DFT results

Formula, Space group, Case, Method, Remark, Result
BaCoGa6, P4/mmm, -, DFT-PBEsol, -, enthalpy of formation -0.4 eV/atom
Zr2Ni4GaSb, P-3m1, +2% uniaxial strain along [1-100], r²SCAN+rVV10, -, density of states N(E) averaged over approximately E_F ± 0.2 eV 0.514 states/eV per atom
KNbO3, Amm2, sheared by +1.5% between the [001] and [100] axes, DFT (LDA), "doubtful: the cells may differ in a second way, such as a distortion that only some of them made, so their differences needn't come from the stated change", theoretical minimum direct energy gap 3.126 eV
Al7PAs2Sb4, R3m, at 4 GPa, DFT-HSE06, -, volumetric strain -5.389 %
AsKSr, P4/nmm, -, DFT-r2SCAN, -, electron band mass 0.26 m_0
PV, I41md, -, optB86b-vdW, -, bulk modulus 183 GPa
ordered NiSi0.5Ge0.5, Fm-3m, -, rev-vdW-DF2, -, V/N 12 Å3/atom
CuNSTi, R-3m, -, PET-OMat-S (machine-learned potential), -, V/N 13 Å3/atom